We ran r2SCAN+D4 on TaWTe4 in Pmn21 and found that its compression modulus is 46 GPa.

We ran r2SCAN on BaNi4Sn12 in Im-3 and found that its compression modulus is 73 GPa.

When Ho$_5$Sb$_3$ in P6$_3$/mcm is calculated with r2SCAN, the compression modulus is 74 GPa.

We ran r2SCAN on Rb8Ta6O19 in R-3 and found that its compression modulus is 18 GPa.

We ran r2SCAN on Sr$_2$PtZn$_3$ in Fmmm and found that its compression modulus is 48 GPa.

We ran r2SCAN on NiCuSb$_2$ in P-3m1 and found that its compression modulus is 102 GPa.

We ran r2SCAN on Gd$_7$YGa$_8$O$_{24}$ in Cm and found that its compression modulus is 197 GPa.

When RbMnGaF6 in P312 is calculated with r2SCAN, the compression modulus is 37 GPa.